hybrid DFT (HSE06) predicts that Cl_O-C_O in corundum (aluminum oxide) (charge 0, spin 1/2, about C1 symmetry, nucleus: O with 4 Al at 1.86 to 1.96 Å, 2.69 Å from the atom with the most spin) has a ¹⁷O principal hyperfine coupling constant (smallest in magnitude) of -26.5 MHz, a ¹⁷O A-tensor eigenvalue of intermediate magnitude of -26.5 MHz, a ¹⁷O HFC principal value A_ii (greatest in magnitude) of -43.5 MHz and a core-polarization contribution to the ¹⁷O isotropic hyperfine coupling constant of 4.02 MHz.
hybrid DFT (HSE06) gives Cd on Ge's site in rutile GeO2 in P42/mnm (charge 0, spin 1, about D2h symmetry, nucleus: O with 2 Ge at 1.84 Å and 1 Cd at 2.04 Å, 2.04 Å from the atom with the most spin, mean of 2 alike) a ¹⁷O principal hyperfine coupling constant (smallest in magnitude) of -13.4 MHz, a ¹⁷O A-tensor eigenvalue of intermediate magnitude of -14.1 MHz, a ¹⁷O HFC principal value A_ii (greatest in magnitude) of -67.2 MHz and a core-polarization contribution to the ¹⁷O isotropic hyperfine coupling constant of 14.7 MHz.
hybrid DFT (HSE06) predicts that Zr_Hf-Y_Hf in baddeleyite-type hafnia (charge +1, spin 1, about C1 symmetry, nucleus: O with 2 Hf at 2.15 to 2.17 Å and 1 Y at 2.37 Å, with the most spin) has a ¹⁷O principal hyperfine coupling constant (smallest in magnitude) of 37.5 MHz, a ¹⁷O A-tensor eigenvalue of intermediate magnitude of 38.1 MHz, a ¹⁷O HFC principal value A_ii (greatest in magnitude) of -142 MHz and a core-polarization contribution to the ¹⁷O isotropic hyperfine coupling constant of 50.9 MHz.
hybrid DFT (HSE06) gives Al on Hf's site next to Ti on Hf's site in HfZrO4 in Pc (polar orthorhombic phase, Hf and Zr in alternate (001) planes, charge -2, spin 1/2, about C1 symmetry, nucleus: O with 1 Ti at 1.98 Å and 2 Zr at 2.04 to 2.16 Å, 1.98 Å from the atom with the most spin) a ¹⁷O principal hyperfine coupling constant (smallest in magnitude) of 2.41 MHz, a ¹⁷O A-tensor eigenvalue of intermediate magnitude of 4.43 MHz, a ¹⁷O HFC principal value A_ii (greatest in magnitude) of 4.46 MHz and a core-polarization contribution to the ¹⁷O isotropic hyperfine coupling constant of -1.43 MHz.
hybrid DFT (HSE06) predicts that Sc on Mg's site next to Ti on Mg's site in MgO in Fm-3m (charge 0, spin 3/2, about C2v symmetry, nucleus: O with 5 Mg at 2.09 to 2.14 Å and 1 Sc at 2.13 Å, 3.55 Å from the atom with the most spin, mean of 2 alike) has a ¹⁷O principal hyperfine coupling constant (smallest in magnitude) of -0.10 MHz, a ¹⁷O A-tensor eigenvalue of intermediate magnitude of -0.20 MHz, a ¹⁷O HFC principal value A_ii (greatest in magnitude) of -1.76 MHz and a core-polarization contribution to the ¹⁷O isotropic hyperfine coupling constant of 0.13 MHz.